compound & symmetry & case & method & remark & formation energy [eV] \\
\hline
BaCu2GaSe4 & I-42m & neutral Ga-on-Cu antisite, 32-atom cell, from the pure elements & PBEsol & - & -0.88 \\
tetragonal Ti$_{4}$Zn & I4/mmm, no. 139 & neutral Ti vacancy (V$_\text{Ti}$) (next to 8 Ti and 4 Zn), 25-atom cell, Ti-rich & PBEsol & - & 2.04 \\
monoclinic In$_{4}$GaAs$_{3}$Sb$_{2}$ & Cm, no. 8 & neutral In vacancy (V$_\text{In}$) (site 2 of 4), 30-atom cell, from the pure elements & optPBE-vdW & doubtful: it includes the strain energy of another functional's geometry & 1.92 \\
trigonal Cd$_{2}$Hg$_{2}$STe$_{3}$ & P3m1, no. 156 & neutral Cd vacancy (V$_\text{Cd}$) (next to 4 Te), 32-atom cell, from the pure elements & MACE-MPA-0 (machine-learned potential) & - & 1.72 \\
Ba2Pd4AuGe3 & P-4m2 & neutral Pd-on-Ge antisite (4-fold site), 30-atom cell, from the pure elements & LDA & doubtful: it includes the strain energy of another functional's geometry & 0.34 \\
tetragonal KMg$_{4}$Bi$_{3}$ & P4/mmm, no. 123 & neutral native Mg interstitial (Mg$_\text{i}$), 32-atom cell, from the pure elements & PBEsol & doubtful & 0.72 \\
orthorhombic Al$_{4}$NP$_{3}$ & Amm2, no. 38 & neutral Al vacancy (V$_\text{Al}$) (next to 4 P), 32-atom cell, from the pure elements & HSE06 & doubtful: it includes the strain energy of another functional's geometry & 4.71 \\
orthorhombic GeSi$_{9}$C$_{2}$ & Pmm2, no. 25 & neutral Si vacancy (V$_\text{Si}$) (site 9 of 9), 48-atom cell, from the pure elements & r2SCAN & - & 1.36 \\
Pt2Au13 & P-1 & neutral Au vacancy (site 4 of 7), 30-atom cell, Au-rich & HSE06 & doubtful: it includes the strain energy of another functional's geometry & 0.75 \\
trigonal Cd$_{3}$ZnS$_{2}$Te$_{2}$ & P3m1, no. 156 & neutral Cd vacancy (V$_\text{Cd}$) (site 3 of 3), 32-atom cell, from the pure elements & r2SCAN+rVV10 & doubtful & 2.96 \\
hexagonal ZrWN$_{2}$ & P-6m2, no. 187 & neutral native W interstitial (W$_\text{i}$), 32-atom cell, from the pure elements & PBEsol & - & 4.14 \\
trigonal Bi$_{4}$Sb$_{2}$SeTe$_{8}$ & P3m1, no. 156 & neutral native Sb interstitial (Sb$_\text{i}$), 45-atom cell, from the pure elements & rVV10 & - & 2.11 \\
rhombohedral Na$_{5}$H$_{4}$F & R-3m, no. 166 & neutral Na vacancy (V$_\text{Na}$) (site 3 of 3), 30-atom cell, from the pure elements & PBEsol & - & 3.10 \\
tetragonal NiAuIn$_{4}$ & P4/mmm, no. 123 & neutral Au vacancy (V$_\text{Au}$), 24-atom cell, from the pure elements & PET-OMAD-S (machine-learned potential) & - & 1.19 \\
WAl5 & P-1 & neutral W-on-Al antisite (next to 9 Al and 3 W), 36-atom cell, W-rich & PET-OMAD-S (machine-learned potential) & - & 0.69 \\
SrCuTiH6 & F-43m & neutral Ti-on-Sr antisite, 36-atom cell, from the pure elements & r2SCAN & doubtful: it includes the strain energy of another functional's geometry & 0.86 \\
RuCo2CuAl4 & R-3m & neutral Al vacancy (next to 4 Co, 3 Cu and 1 Ru), 32-atom cell, from the pure elements & SevenNet-l3i5 (machine-learned potential) & - & 2.68 \\
tetragonal CsRbNa$_{2}$S$_{2}$ & P4mm, no. 99 & neutral Na vacancy (V$_\text{Na}$), 48-atom cell, from the pure elements & r2SCAN+D4 & - & 3.07 \\
La2Pd3AuP4 & P-4m2 & neutral Au-on-Pd antisite (4-fold site), 40-atom cell, from the pure elements & r2SCAN & - & 0.92 \\
Ba3GaO5 & I4/mcm & neutral Ga vacancy, 36-atom cell, from the pure elements & r2SCAN & - & 5.96 \\
tetragonal Sr$_{2}$Mg$_{4}$SnGe$_{3}$ & P-4m2, no. 115 & neutral Ge vacancy (V$_\text{Ge}$) (5-fold site), 30-atom cell, from the pure elements & optB86b-vdW & doubtful: it includes the strain energy of another functional's geometry & 2.10 \\
tetragonal CaY$_{3}$Si$_{8}$ & P-4m2, no. 115 & neutral Si vacancy (V$_\text{Si}$) (site 2 of 4), 48-atom cell, from the pure elements & PBEsol & - & -0.26 \\
trigonal SrPbTeO$_{6}$ & P312, no. 149 & neutral native O interstitial (O$_\text{i}$), 27-atom cell, from the pure elements & LDA & doubtful: it includes the strain energy of another functional's geometry & 0.84 \\
triclinic InGa$_{6}$Sb$_{7}$ & P1, no. 1 & neutral Ga vacancy (V$_\text{Ga}$) (site 1 of 6), 28-atom cell, from the pure elements & LDA & doubtful: it includes the strain energy of another functional's geometry & 2.27 \\
L10 TaIr & - & neutral Ta-on-Ir antisite (Ta$_\text{Ir}$), 32-atom cell, Ta-rich & HSE06 & doubtful: it includes the strain energy of another functional's geometry & 0.18 \\
monoclinic Ti$_{5}$VC$_{3}$N$_{3}$ & Pm, no. 6 & neutral C vacancy (Vac$_\text{C}$) (next to 5 Ti and 1 V), 24-atom cell, from the pure elements & MACE-MPA-0 (machine-learned potential) & - & 0.95 \\
hexagonal TaNbCo$_{4}$ & P-6m2, no. 187 & neutral Ta vacancy (V$_\text{Ta}$), 36-atom cell, from the pure elements & r2SCAN+rVV10 & - & 2.45 \\
HgZn5S3Se3 & Pmm2 & neutral Hg-on-S antisite (site 3 of 3), 24-atom cell, from the pure elements & SevenNet-0+D3(BJ) (machine-learned potential) & - & 2.30 \\
HfTa2V3C6 & P4mm & neutral Ta vacancy (site 1 of 2), 48-atom cell, from the pure elements & PET-MAD-S 1.6 (machine-learned potential) & - & 4.91 \\
orthorhombic Ti$_{5}$Pt$_{3}$ & Cmmm, no. 65 & neutral Pt vacancy (V$_\text{Pt}$) (next to 4 Pt and 8 Ti), 32-atom cell, Pt-rich & PBEsol & - & 3.37 \\
orthorhombic Ti$_{4}$AgCu$_{3}$Al$_{4}$ & Amm2, no. 38 & neutral Al-on-Ti antisite (Al$_\text{Ti}$) (next to 1 Ag, 5 Al, 6 Cu and 4 Ti), 36-atom cell, from the pure elements & HSE06 & doubtful: it includes the strain energy of another functional's geometry & 0.76 \\
orthorhombic Cd$_{6}$SSe$_{2}$Te$_{3}$ & C222, no. 21 & neutral Se vacancy (V$_\text{Se}$), 24-atom cell, from the pure elements & PBEsol & - & 2.60 \\